Ca4Cu8H in Pm, no spin | r2SCAN meta-GGA | cell volume per atom: 17.0 Å3/atom
YScNi in Fmmm | GGA-PBE | D_calc: 4.95 g/cm3 | ΔE vs. competing phases: 103 meV atom⁻¹ | E_coh: 4.60 eV/atom | density of states at the Fermi level: 1.57 per eV per atom
OV⁰ defect in cubic SiC at a strain of (+0.5, +0.5, −2)% | PBE | no-phonon line energy: 1.281 eV | Huang-Rhys factor S: 0.917 | 1/Γ_rad: 31.6 ns
orthorhombic IrB3S3 in Cmc21 | r2SCAN meta-GGA | ΔH_f: -0.38 eV/atom